{"compound": "[Ga(HO2)(OH)(H2O)4]+ in water", "system": "octahedral, singlet, ligand bound by 1 O, protonated at O; ligand, in any protonation state: peroxide", "method": "ωB97M-V/SMD//B3LYP-D4 with 12 explicit outer waters", "total IAO charge of the explicit outer hydration shell [e]": 0.34}
{"compound": "CuF3(OH)(H2O)²⁻ (aq)", "system": "square pyramidal, doublet", "method": "ωB97M-V/SMD//B3LYP-D4 with 12 explicit outer waters", "total IAO charge of the explicit outer hydration shell [e]": -0.66}
{"compound": "[Mn(NO3)(H2O)5]+ in water", "system": "octahedral, sextet, ligand bound by 1 O; ligand, in any protonation state: nitrate", "method": "ωB97M-V/SMD//B3LYP-D4 with 12 explicit outer waters", "total IAO charge of the explicit outer hydration shell [e]": 0.37}
{"compound": "aqueous [Ga(C2HO4)(H2O)5]²⁺", "system": "octahedral, singlet, ligand bound by 1 carboxyl O, protonated at carboxyl O; ligand, in any protonation state: oxalate", "method": "ωB97M-V/SMD//B3LYP-D4 with 12 explicit outer waters", "total IAO charge of the explicit outer hydration shell [e]": 0.75}
{"compound": "aqueous [Ga(C5H7O2)(OH)(H2O)3]⁺", "system": "octahedral, singlet, ligand bound by 2 carbonyl O; ligand, in any protonation state: acetylacetonate", "method": "ωB97M-V/SMD//B3LYP-D4 with 12 explicit outer waters", "total IAO charge of the explicit outer hydration shell [e]": 0.24}
{"compound": "aqueous [Cu(CN)2(H2O)2]⁻", "system": "roughly seesaw, singlet, ligand bound by 2 C; ligand, in any protonation state: cyanide", "method": "ωB97M-V/SMD//B3LYP-D4 with 12 explicit outer waters", "total IAO charge of the explicit outer hydration shell [e]": -0.09}
{"compound": "[MoO2(H3SiO4)2(OH)]⁻ anion in water", "system": "trigonal bipyramidal, singlet, ligand bound by 2 O, protonated at O ×6; ligand, in any protonation state: silicate", "method": "ωB97M-V/SMD//B3LYP-D4 with 12 explicit outer waters", "total IAO charge of the explicit outer hydration shell [e]": 0.06}
{"compound": "aqueous [Hf(HPO4)(OH)2(H2O)3] complex", "system": "pentagonal bipyramidal, singlet, ligand bound by 2 phosphoryl O, protonated at phosphoryl O; ligand, in any protonation state: phosphate", "method": "ωB97M-V/SMD//B3LYP-D4 with 12 explicit outer waters", "total IAO charge of the explicit outer hydration shell [e]": 0.19}
{"compound": "aqueous [SnF4(H2O)2] complex", "system": "octahedral coordination, spin singlet", "method": "ωB97M-V/SMD//B3LYP-D4 with 12 explicit outer waters", "total IAO charge of the explicit outer hydration shell [e]": 0.29}
{"compound": "[Sb(HO2)(OH)5]⁻ anion in water", "system": "octahedral, singlet, ligand bound by 1 O, protonated at O; ligand, in any protonation state: peroxide", "method": "ωB97M-V/SMD//B3LYP-D4 with 12 explicit outer waters", "total IAO charge of the explicit outer hydration shell [e]": -0.20}
{"compound": "aqueous [RuO(HO2)2(O2)(H2O)] complex", "system": "trigonal bipyramidal, triplet, ligand bound by 3 O, protonated at O ×2; ligand, in any protonation state: peroxide", "method": "ωB97M-V/SMD//B3LYP-D4 with 12 explicit outer waters", "remark": "a ligand is largely a radical, so the oxidation state is only formal; a structure keeps a stray imaginary mode", "total IAO charge of the explicit outer hydration shell [e]": 0.29}
{"compound": "aqueous [Ba(OH)2(H2O)5] complex", "system": "capped trigonal prismatic, singlet", "method": "ωB97M-V/SMD//B3LYP-D4 with 12 explicit outer waters", "total IAO charge of the explicit outer hydration shell [e]": -0.13}